Within r2SCAN, Ca2Co7P4 [Pmn2_1] is found to have a states at the Fermi level per eV per atom of its element (Ca 3d) of 0.21, a states at the Fermi level per eV per atom of its element (Co 3d) of 0.70 and a states at the Fermi level per eV per atom of its element (P 3p) of 0.18.

MoNb3Ru [Cmcm] was studied in r2SCAN, where its states at the Fermi level per eV per atom of its element (Nb 4d) equals 0.43, its states at the Fermi level per eV per atom of its element (Mo 4d) equals 0.26 and its states at the Fermi level per eV per atom of its element (Ru 4d) equals 0.28.

Within r2SCAN, Ni2PtRh [I-4m2] is found to have a states at the Fermi level per eV per atom of its element (Ni 3d) of 1.12, a states at the Fermi level per eV per atom of its element (Rh 4d) of 0.66 and a states at the Fermi level per eV per atom of its element (Pt 5d) of 0.40.

Within r²SCAN+rVV10, LaSc2Te4 [Cmcm] is found to have a states at the Fermi level per eV per atom of its element (La 5d) of 0.33, a states at the Fermi level per eV per atom of its element (La 4f) of 0.21, a states at the Fermi level per eV per atom of its element (Sc 3d) of 1.14, a states at the Fermi level per eV per atom of its element (Te 5s) of 0.003 and a states at the Fermi level per eV per atom of its element (Te 5p) of 0.048.

fcc Cu was studied in r2SCAN, where its states at the Fermi level per eV per atom of its element (Cu 3d) equals 0.097.

CuGePdPt [F-43m] was studied in r2SCAN, where its states at the Fermi level per eV per atom of its element (Pd 4d) equals 0.34, its states at the Fermi level per eV per atom of its element (Pt 5d) equals 0.40, its states at the Fermi level per eV per atom of its element (Cu 3d) equals 0.14, its states at the Fermi level per eV per atom of its element (Ge 4s) equals 0.16 and its states at the Fermi level per eV per atom of its element (Ge 4p) equals 0.45.

CsPtTe3Y [P2_1/m] was studied in r²SCAN+rVV10, where its states at the Fermi level per eV per atom of its element (Y 4d) equals 0.012, its states at the Fermi level per eV per atom of its element (Pt 5d) equals 0.073, its states at the Fermi level per eV per atom of its element (Te 5s) equals 0.005 and its states at the Fermi level per eV per atom of its element (Te 5p) equals 0.043.

Within r2SCAN, Ge2Pt2Y [C2/m] is found to have a states at the Fermi level per eV per atom of its element (Y 4d) of 0.45, a states at the Fermi level per eV per atom of its element (Pt 5d) of 0.29, a states at the Fermi level per eV per atom of its element (Ge 4s) of 0.037 and a states at the Fermi level per eV per atom of its element (Ge 4p) of 0.23.

Within r2SCAN, YNb4N6 [Cmcm] is found to have a states at the Fermi level per eV per atom of its element (Y 4d) of 0.025, a states at the Fermi level per eV per atom of its element (Nb 4d) of 0.44 and a states at the Fermi level per eV per atom of its element (N 2p) of 0.064.

Pt3Zr7 [P6_3mc] was studied in r2SCAN, where its states at the Fermi level per eV per atom of its element (Zr 4d) equals 1.15 and its states at the Fermi level per eV per atom of its element (Pt 5d) equals 0.17.

Within r2SCAN, Al2CuMn [P4/mmm] is found to have a states at the Fermi level per eV per atom of its element (Mn 3d) of 0.69, a states at the Fermi level per eV per atom of its element (Cu 3d) of 0.081 and a states at the Fermi level per eV per atom of its element (Al 3p) of 0.21.

Within r2SCAN, GaIrTi2 [Cmmm] is found to have a states at the Fermi level per eV per atom of its element (Ti 3d) of 0.89, a states at the Fermi level per eV per atom of its element (Ir 5d) of 0.39, a states at the Fermi level per eV per atom of its element (Ga 4s) of 0.019 and a states at the Fermi level per eV per atom of its element (Ga 4p) of 0.17.